Computed values

Compound; Symmetry; Case; Theory; Remark; Result
monoclinic HfZr₂Rh₂NiAl₃; Cm, No. 8; -; optB88-vdW; -; density of states within about 0.4 eV of the Fermi level 0.541 states/eV per atom
CdBi2PbO6; R3; S substituting for O (site 1 of 2), 1 in 24; HSE06; -; "lattice constant a 6.166 Å; lattice constant c 15.50 Å; mean distance from the doped site to its 4 nearest neighbours 2.643 Å; change in volume per atom 5.432 %"
monoclinic NbVS₅; P2₁/m, No. 11; Ta_V, 1 in 4; r2SCAN+D3(BJ); doubtful: the cells may be in different spin or electronic states, so their differences needn't come from the stated change; "mean distance from the doped site to its 6 nearest neighbours 2.447 Å; change in volume per atom 3.485 %"
cubic iron monosilicide; Pm3̄m, No. 221; -; r2SCAN; -; density of states within about 0.4 eV of the Fermi level 0.490 states/eV per atom
WRu3; I4/mmm; (100) surface, 7.6 Å film; HSE06; -; calculated band gap 0.00 eV
rhombohedral BaPdGe₂; R3̄m, No. 166; Va_Ge (q = 0), 52-atom cell; PBEsol; -; density of states within about 0.4 eV of the Fermi level 0.383 states/eV per atom
merenskyite (palladium ditelluride); -; Co_Pd, 1 in 9; PET-OMat-S (machine-learned potential); -; substitution energy 0.45 eV
monoclinic FeAuSb₄(001) surface; P2₁/c, No. 14; 12.9 Å film; MS0; -; work function 4.20 eV
L12 FePd₃; -; Zn_Pd, 1 in 24; MACE-MPA-0 (machine-learned potential); -; substitution energy -0.65 eV
L12 Pt₃In; -; Sb_Pt, 1 in 24; PBEsol; -; density of states within about 0.4 eV of the Fermi level 0.463 states/eV per atom
trigonal Sc₃PdAl₃Si₂; P31m, No. 157; Sn_Si, 1 in 6; PET-OMat-S (machine-learned potential); -; substitution energy 0.75 eV
tetragonal Pd₅BiSe; P4/mmm, No. 123; -; r2SCAN; -; density of states within about 0.4 eV of the Fermi level 0.606 states/eV per atom
trigonal Sc₂Zn₂O₅(101̄0) surface; P3̄m1, No. 164; 11.0 Å film; PBEsol; -; calculated smallest direct gap 2.131 eV
monoclinic Ti₂Nb₄Mo₈AlAg; C2/m, No. 12; -; r2SCAN; -; "mean distance from Al to its 8 nearest neighbours 2.766 Å; mean distance from Ag to its 8 nearest neighbours 2.794 Å"
monoclinic Cs₂OsO₂F₄; C2/m, No. 12; Va_O (q = 0), 36-atom cell, from the pure elements; PBEsol; -; defect formation energy 3.65 eV
orthorhombic Y₆Zn₅Al; Cmmm, No. 65; Al_Y (q = 0) (next to 1 Al and 7 Zn), 36-atom cell; r2SCAN; -; density of states within about 0.4 eV of the Fermi level 0.671 states/eV per atom
cubic Laves phase HfCr₂; -; Va_Cr (q = 0), 24-atom cell; HSE06; -; density of states within about 0.4 eV of the Fermi level 0.683 states/eV per atom
Ta₃W₂Mo; -; (100)-oriented film, about 8 Å thick (on the ordered crystal's own axes), with Co for the outermost W; r2SCAN; -; work function 4.01 eV
trigonal CdZn₃S₃Se; P3m1, No. 156; Va_S (q = 0) (next to 3 Cd and 1 Zn), 32-atom cell; HSE06; -; "calculated widest gap near the Fermi level 2.390 eV; calculated gap between filled and empty levels 2.390 eV"
BaRhGe3; I4mm; (100) surface, 11.3 Å film; r2SCAN; -; work function 3.56 eV
hexagonal V₄InC₂As; P6̄m2, No. 187; Ti_V (site 2 of 2), 1 in 16; LDA; doubtful: it includes the strain energy of another functional's geometry; substitution energy -0.67 eV
Ti2TaRuAl4; Pmm2; neutral Al vacancy (site 2 of 4), 32-atom cell; r2SCAN+SOC; -; density of states within about 0.4 eV of the Fermi level 0.698 states/eV per atom
monoclinic MnPt₅; C2/m, No. 12; Mn_Pt (q = 0) (site 3 of 3), 36-atom cell, Mn-rich; LDA; doubtful: it includes the strain energy of another functional's geometry; defect formation energy -0.52 eV
Ag4SiSe4; Cm; (010) surface, 13.2 Å film; r2SCAN; -; ionization energy 5.64 eV